First-principles data

compound & symmetry & system & theory & remark & result & measured \\
\hline
Al$_{2}$C$_{2}$TaZr$_{3}$ & P3m1, No. 156 & under uniaxial strain of +0.75% in the [0001] direction & GGA-PBE & - & V/N 16.6 Å³ per atom & - \\
Bi$_{3}$SbSeTe$_{5}$ & Pm, No. 6 & under uniaxial strain of -1.6% in the [100] direction & PBE+D3(BJ) & - & distance from tellurium to the furthest atom in its first coordination sphere 3.294 angstrom; average transverse strain 0.537 % & - \\
CoGa$_{8}$Rh$_{2}$Y$_{3}$ & Immm, No. 71 & - & GGA-PBE & - & V/N 18.1 Å³ per atom & - \\
AgAlCo & P3m1, No. 156 & - & PET-OMat-S (machine-learned potential) & - & bulk elastic modulus 110 GPa & - \\
HfTaTi2Si4 & Pmmm & at 3 GPa & GGA-PBEsol & - & a-axis length 3.599 angstrom; lattice constant b 4.383 angstrom; unit cell dimension c 7.558 angstrom; crystal density 7.904 g/cm^3; avg. NN distance r$_{NN}$ 2.596 angstrom; minimum first-shell distance around Ta 2.610 angstrom & - \\
NbO$_{4}$Y & I4$_{1}$/a, No. 88 & constrained to the YVO$_{4}$ lattice & GGA-PBEsol & - & avg. NN distance r$_{NN}$ 1.927 angstrom; Nb-site bond length averaged over the 4 nearest neighbours 1.861 angstrom & - \\
CSi2N4 & P21/m & +2% uniaxial strain along [010] & MACE-MPA-0 (machine-learned potential) & without LO-TO splitting & maximum zone-center phonon frequency (no LO-TO splitting) 950 1/cm & - \\
Cu$_{2}$KNbSe$_{4}$ & Ama2, No. 40 & under biaxial strain of -2.4% in the (001) plane & PW91 & doubtful & m$_{e}$* 1.87 m_0 & - \\
Mn$_{2}$Sb & P4/nmm, No. 129 & in the ferromagnetic phase & GGA-PBEsol & - & DOS near E$_{F}$ (about ±0.2 eV) 0.869 states/eV per atom; maximum site-projected spin moment 3.021 μB & Mn2Sb (Cu2Sb type, P4/nmm): ordered moment 2.1 μB (for Mn, Mn1 site, antiparallel to Mn2) \\
GaInAsSb & Pmm2 & - & GGA-PBE & - & distance from gallium to the furthest atom in its first coordination sphere 2.676 angstrom & - \\
Mo10Ge3Si3 & Fmm2 & - & MACE-MPA-0 (machine-learned potential) & - & minimum optical phonon frequency ω$_{min}$ at the Γ point (imaginary modes negative) 78.04 1/cm & - \\
Al$_{2}$CoIr & P4/mmm, No. 123 & - & GGA-PBE & - & DOS near E$_{F}$ (about ±0.2 eV) 0.277 states/eV per atom; spin polarization ratio near the Fermi energy 28.58 %; maximum site-projected spin moment 0.354 μB; unscreened plasma energy averaged over polarisation directions 4.056 eV; Drude ħω_p (ab-plane component) 4.215 eV; c-axis Drude plasma frequency 3.717 eV & - \\